{"compound": "Ca3O6Tl2", "space_group": "Pbam", "method": "r²SCAN", "Tl 6s orbital occupancy per atom": 0.9, "centre of gravity of the occupied Tl 6s states with respect to the top of the valence band [eV]": -5.27, "Tl 6p orbital occupancy per atom": 0.8, "centre of gravity of the occupied Tl 6p states with respect to the top of the valence band [eV]": -2.83, "O 2p orbital occupancy per atom": 5.1, "centre of gravity of the occupied O 2p states with respect to the top of the valence band [eV]": -1.75}
{"compound": "Zr3Co2Ru", "space_group": "Cmmm", "method": "r²SCAN", "real permittivity ε′ at 633 nm": 9.6, "imaginary part of the dielectric constant at a wavelength of 633 nm": 20}
{"compound": "Hf2NTiZr", "space_group": "P4/mmm", "method": "r²SCAN", "Hf 5d orbital occupancy per atom": 2.9, "occupied Hf 5d band centre relative to EF [eV]": -1.76, "Zr 4d orbital occupancy per atom": 3.2, "occupied Zr 4d band centre relative to EF [eV]": -1.18, "Ti 3d orbital occupancy per atom": 2.7, "occupied Ti 3d band centre relative to EF [eV]": -1.58}
{"compound": "CuHo3S7Sn", "space_group": "P6_3", "method": "r²SCAN", "conduction-band effective mass parallel to the ab plane [mₑ]": 1.4, "me*[001] [mₑ]": 0.36}